{"compound": "pyrochlore Lu2Pt2O7", "system": "-2.4% isotropic strain within the (111) plane", "method": "GGA-PBEsol", "photon energy at which the absorption coefficient reaches 10 μm⁻¹ [eV]": 2.898, "spectral reflectance at 589 nm [%]": 26.20, "index of refraction n for 589 nm light": 3.095, "extinction coefficient at 589 nm": 0.070, "index of refraction n for 193 nm light": 1.974, "extinction coefficient at 193 nm": 1.357}
{"compound": "L12 Fe3Pt", "space_group": "Pm-3m", "method": "r²SCAN+rVV10", "remark": "doubtful: the cells may differ in a second way, such as a distortion that only some of them made, so their differences needn't come from the stated change", "density of states N(E) averaged over approximately E_F ± 0.2 eV [states/eV per atom]": 0.957}
{"compound": "Ga2Al6N6AsP", "space_group": "Cm", "method": "HSE", "theoretical lowest direct bandgap [eV]": 0.406}
{"compound": "VW4S6Se4", "space_group": "P3m1", "method": "optB88-vdW", "remark": "doubtful: it includes the strain energy of another functional's geometry", "ΔE_f [eV per atom]": -0.6}
{"compound": "B4BiAsSb2", "space_group": "Amm2", "system": "-1.6% isotropic strain within the (001) plane", "method": "r²SCAN", "theoretical lowest direct bandgap [eV]": 0.629}
{"compound": "ScCr2AlO6", "space_group": "R3", "system": "+1.6% uniaxial strain along [0001], other dimensions held", "method": "GGA-PBEsol", "mean nearest-neighbor separation [Å]": 1.945, "min. Sc–1NN distance [Å]": 2.034, "maximum first-shell Sc–neighbour separation r_max [Å]": 2.198}
{"compound": "Al5P2Bi3", "space_group": "Imm2", "system": "on the lattice of Al5P2Sb3", "method": "HSE", "theoretical band gap E_g [eV]": 0.4}
{"compound": "Ga2S2Te", "space_group": "R-3m", "method": "r²SCAN+D3(BJ)", "theoretical band gap E_g [eV]": 0.0}
{"compound": "Zr3W3C5", "space_group": "Cm", "system": "+1% isotropic strain within the (001) plane", "method": "PET-MAD-S 1.6 (machine-learned potential)", "total energy per atom referenced to zero strain [meV/atom]": 2.851, "⟨σ_∥⟩ (tension positive) [GPa]": 3.604}
{"compound": "LaVS4", "space_group": "I41/a", "method": "SevenNet-0 (machine-learned potential)", "C44 [GPa]": 13.56, "Poisson's ratio (Voigt–Reuss–Hill average)": 0.365, "speed of sound (longitudinal, polycrystalline) [km/s]": 4.217, "transverse sound velocity v_t of the polycrystalline aggregate [km/s]": 1.943, "Debye temperature from elastic wave velocities [K]": 226.6}
{"compound": "RbK2P", "space_group": "P4/mmm", "system": "P4/mmm ordering, 33% unlike pairs", "method": "r²SCAN+SOC", "density of states N(E) averaged over approximately E_F ± 0.4 eV [states/eV per atom]": 0.689}
{"compound": "Cd2Al2Se3Te2", "space_group": "P-3m1", "system": "+1.5% isotropic strain within the (0001) plane", "method": "PET-MAD-S 1.6+D3(BJ) (machine-learned potential)", "total energy per atom referenced to zero strain [meV/atom]": 3.626, "⟨σ_∥⟩ (tension positive) [GPa]": 1.418}
{"compound": "NbPd6Cu", "space_group": "Cmmm", "system": "ordered Cmmm structure", "method": "GGA-PBEsol", "density of states N(E) averaged over approximately E_F ± 0.4 eV [states/eV per atom]": 0.790, "configurational energy (P4/mmm ordering taken as zero) [meV/atom]": 28.92}
{"compound": "TiMoMgC", "space_group": "P63mc", "method": "DFT-LDA", "theoretical band gap E_g [eV]": 0.0}
{"compound": "Cd3SbBr3", "space_group": "Pm", "method": "r²SCAN", "volume [Å3/atom]": 36}
{"compound": "CaMnF6", "space_group": "P312", "method": "HSE", "ΔE_f [eV per atom]": -3.1}